Simulation summary

Crystal & Space group & Method & Result \\
\hline
rhombohedral Sr$_{2}$Pt$_{6}$BSb & R-3m, rhombohedral & r²SCAN & ⟨q$_{Bader}$⟩(Sr) 1.44 e; ⟨q$_{Bader}$⟩(Pt) -0.61 e; ⟨q$_{Bader}$⟩(B) 0.33 e; ⟨q$_{Bader}$⟩(Sb) 0.46 e \\
trigonal RaZnO$_{2}$ & P3$_{1}$21, trigonal & r²SCAN & ⟨q$_{Bader}$⟩(Ra) 1.58 e; ⟨q$_{Bader}$⟩(Zn) 1.21 e; ⟨q$_{Bader}$⟩(O) -1.39 e \\
monoclinic Cs$_{6}$Au$_{5}$Br & C2/m, monoclinic & r²SCAN & ⟨q$_{Bader}$⟩(Cs) 0.80 e; ⟨q$_{Bader}$⟩(Au) -0.79 e; ⟨q$_{Bader}$⟩(Br) -0.84 e \\
orthorhombic LaYSi$_{3}$ & Cmcm, orthorhombic & r²SCAN & ⟨q$_{Bader}$⟩(La) 1.36 e; ⟨q$_{Bader}$⟩(Y) 1.53 e; ⟨q$_{Bader}$⟩(Si) -0.97 e \\
Ba3NbP3O & Pnma & r²SCAN+rVV10 & ⟨q$_{Bader}$⟩(Ba) 1.42 e; ⟨q$_{Bader}$⟩(Nb) 1.73 e; ⟨q$_{Bader}$⟩(P) -1.57 e; ⟨q$_{Bader}$⟩(O) -1.28 e \\
orthorhombic Sr$_{11}$AlSb$_{9}$ & Iba2, orthorhombic & r²SCAN+rVV10 & ⟨q$_{Bader}$⟩(Sr) 1.38 e; ⟨q$_{Bader}$⟩(Al) 1.31 e; ⟨q$_{Bader}$⟩(Sb) -1.83 e \\
tetragonal K$_{2}$BaGeSe$_{4}$ & I-42m, tetragonal & r²SCAN+rVV10 & ⟨q$_{Bader}$⟩(K) 0.79 e; ⟨q$_{Bader}$⟩(Ba) 1.45 e; ⟨q$_{Bader}$⟩(Ge) 0.99 e; ⟨q$_{Bader}$⟩(Se) -1.01 e \\
monoclinic Ca$_{6}$Si$_{2}$O & P2$_{1}$/c, monoclinic & r²SCAN & ⟨q$_{Bader}$⟩(Ca) 1.29 e; ⟨q$_{Bader}$⟩(Si) -2.60 e; ⟨q$_{Bader}$⟩(O) -1.57 e \\
Ir$_2$BiO$_6$ & #162 & r²SCAN & ⟨q$_{Bader}$⟩(Bi) 2.09 e; ⟨q$_{Bader}$⟩(Ir) 1.90 e; ⟨q$_{Bader}$⟩(O) -0.98 e \\
orthorhombic TaNb$_{2}$O$_{7}$F & Cmmm, orthorhombic & r²SCAN & ⟨q$_{Bader}$⟩(Ta) 3.11 e; ⟨q$_{Bader}$⟩(Nb) 2.95 e; ⟨q$_{Bader}$⟩(O) -1.18 e; ⟨q$_{Bader}$⟩(F) -0.74 e \\
triclinic CuC$_{10}$N$_{2}$H$_{6}$I$_{4}$Br$_{2}$ & P-1, triclinic & r²SCAN+rVV10 & ⟨q$_{Bader}$⟩(Cu) 0.93 e; ⟨q$_{Bader}$⟩(C) 0.14 e; ⟨q$_{Bader}$⟩(N) -1.32 e; ⟨q$_{Bader}$⟩(H) 0.11 e; ⟨q$_{Bader}$⟩(I) 0.19 e; ⟨q$_{Bader}$⟩(Br) -0.56 e \\
tetragonal Ca$_{6}$Al$_{7}$O$_{16}$F & I-42d, tetragonal & r²SCAN & ⟨q$_{Bader}$⟩(Ca) 1.62 e; ⟨q$_{Bader}$⟩(Al) 2.56 e; ⟨q$_{Bader}$⟩(O) -1.67 e; ⟨q$_{Bader}$⟩(F) -0.86 e \\